First-principles data

- SrRh2O4 (Pnma): r²SCAN mass per unit volume 7.38 g/cc, cohesive energy Ec 5.04 eV per atom
- Ba8O64Se8TcV15 (No. 6): r²SCAN mass per unit volume 4.40 g/cc, decomposition energy ΔEd (compound minus competing phases) 5 meV per atom, cohesive energy Ec 5.36 eV per atom
- epsilon-Ag3Sn (No. 59): r²SCAN+rVV10 mass per unit volume 9.95 g/cc, decomposition energy ΔEd (compound minus competing phases) -1 meV per atom, cohesive energy Ec 3.24 eV per atom, D(EF) 0.26 per eV per atom [experiment: density = 9.83 g/cm³ (aged filings)]
- CuO4Re (No. 227): r²SCAN+U+rVV10 mass per unit volume 6.47 g/cc, decomposition energy ΔEd (compound minus competing phases) 54 meV per atom [experiment: CuO4Re (phase not stated): density = 5.7 g/cm³]
- NaSrCu2ScZrSe6 (P21): r²SCAN mass per unit volume 5.23 g/cc, decomposition energy ΔEd (compound minus competing phases) 3 meV per atom, cohesive energy Ec 4.43 eV per atom
- NScW (No. 129): r²SCAN mass per unit volume 10.13 g/cc, decomposition energy ΔEd (compound minus competing phases) 176 meV per atom, cohesive energy Ec 6.87 eV per atom, D(EF) 0.28 per eV per atom
- AcSi2 (No. 131): r²SCAN+rVV10 mass per unit volume 6.62 g/cc, decomposition energy ΔEd (compound minus competing phases) 21 meV per atom, cohesive energy Ec 5.10 eV per atom, D(EF) 0.44 per eV per atom
- Al7C7NaY2 (No. 194): r²SCAN mass per unit volume 3.61 g/cc, decomposition energy ΔEd (compound minus competing phases) 32 meV per atom, cohesive energy Ec 5.51 eV per atom
- Hf3N5RbTi (No. 160): r²SCAN mass per unit volume 9.61 g/cc, decomposition energy ΔEd (compound minus competing phases) 57 meV per atom, D(EF) 0.04 per eV per atom
- Ca2GaPd2 (No. 15): r²SCAN mass per unit volume 5.65 g/cc, decomposition energy ΔEd (compound minus competing phases) -36 meV per atom, cohesive energy Ec 3.84 eV per atom, D(EF) 0.23 per eV per atom
- Zr5Se4 (I4/m): r²SCAN mass per unit volume 6.40 g/cc, decomposition energy ΔEd (compound minus competing phases) 108 meV per atom, cohesive energy Ec 5.56 eV per atom, D(EF) 0.64 per eV per atom
- Cs3O16Ti8 (No. 12): r²SCAN mass per unit volume 4.37 g/cc, decomposition energy ΔEd (compound minus competing phases) 0 meV per atom, cohesive energy Ec 6.24 eV per atom, D(EF) 0.30 per eV per atom
- O6S7Th2Y2Zn6 (No. 115): r²SCAN mass per unit volume 5.33 g/cc, decomposition energy ΔEd (compound minus competing phases) 42 meV per atom, cohesive energy Ec 5.21 eV per atom
- F2GaH5N2 (No. 7): r²SCAN+rVV10 mass per unit volume 3.12 g/cc, cohesive energy Ec 3.75 eV per atom
- CuO4V (No. 60): r²SCAN+U mass per unit volume 4.26 g/cc, decomposition energy ΔEd (compound minus competing phases) 129 meV per atom
- Cs2MgTe2 (No. 115): r²SCAN+rVV10 mass per unit volume 4.45 g/cc, decomposition energy ΔEd (compound minus competing phases) 144 meV per atom, cohesive energy Ec 2.82 eV per atom
- Cd2Cu3In3S16Si4 (No. 81): r²SCAN mass per unit volume 3.65 g/cc, decomposition energy ΔEd (compound minus competing phases) 4 meV per atom, cohesive energy Ec 3.83 eV per atom
- IrSn3 (No. 64): r²SCAN mass per unit volume 10.38 g/cc, decomposition energy ΔEd (compound minus competing phases) 54 meV per atom, cohesive energy Ec 4.40 eV per atom, D(EF) 0.29 per eV per atom
- Fe2NiO4 (No. 74): r²SCAN mass per unit volume 5.39 g/cc, decomposition energy ΔEd (compound minus competing phases) 33 meV per atom, cohesive energy Ec 5.16 eV per atom [experiment: Fe2NiO4 (inverse spinel, Fd-3m): density = 5.37 g/cm³ (298 K, X-ray density)]
- CsGa2LiSe2Te2 (No. 12): r²SCAN+rVV10 mass per unit volume 4.64 g/cc, decomposition energy ΔEd (compound minus competing phases) 69 meV per atom, cohesive energy Ec 3.26 eV per atom
- B12Cs2H12 (No. 202): r²SCAN mass per unit volume 1.89 g/cc, decomposition energy ΔEd (compound minus competing phases) -182 meV per atom, cohesive energy Ec 4.42 eV per atom
- Hf2N3Y2 (No. 166): r²SCAN mass per unit volume 9.14 g/cc, decomposition energy ΔEd (compound minus competing phases) 40 meV per atom, cohesive energy Ec 6.72 eV per atom, D(EF) 0.32 per eV per atom
- Cu6PtO8 (Immm): r²SCAN mass per unit volume 6.85 g/cc, decomposition energy ΔEd (compound minus competing phases) 40 meV per atom, cohesive energy Ec 4.15 eV per atom, D(EF) 0.32 per eV per atom
- AlCu4Pd4 (No. 139): r²SCAN mass per unit volume 9.83 g/cc, decomposition energy ΔEd (compound minus competing phases) 62 meV per atom, cohesive energy Ec 4.27 eV per atom, D(EF) 0.31 per eV per atom
- BrISr (No. 164): r²SCAN mass per unit volume 3.77 g/cc, decomposition energy ΔEd (compound minus competing phases) 32 meV per atom, cohesive energy Ec 3.62 eV per atom
- Ag14O37Sb12 (No. 1): r²SCAN mass per unit volume 7.02 g/cc, decomposition energy ΔEd (compound minus competing phases) 32 meV per atom, cohesive energy Ec 3.86 eV per atom
- O4Sn2Ti (No. 135): r²SCAN mass per unit volume 5.37 g/cc, decomposition energy ΔEd (compound minus competing phases) 18 meV per atom, cohesive energy Ec 5.40 eV per atom
- LiYH4 (P21/m): r²SCAN mass per unit volume 3.07 g/cc, decomposition energy ΔEd (compound minus competing phases) 42 meV per atom, cohesive energy Ec 3.10 eV per atom
- Ta2Pd2C (P-3m1), no spin: r²SCAN mass per unit volume 13.35 g/cc, cohesive energy Ec 6.74 eV per atom, D(EF) 0.512 per eV per atom
- CMn12P23 (No. 1): r²SCAN mass per unit volume 4.72 g/cc, decomposition energy ΔEd (compound minus competing phases) 108 meV per atom, cohesive energy Ec 3.78 eV per atom, D(EF) 0.11 per eV per atom
- Ag3Ge2NaO6 (No. 1): r²SCAN mass per unit volume 5.62 g/cc, decomposition energy ΔEd (compound minus competing phases) 71 meV per atom, cohesive energy Ec 4.07 eV per atom
- In3Ir (No. 63): r²SCAN mass per unit volume 10.65 g/cc, decomposition energy ΔEd (compound minus competing phases) 26 meV per atom, cohesive energy Ec 3.82 eV per atom, D(EF) 0.35 per eV per atom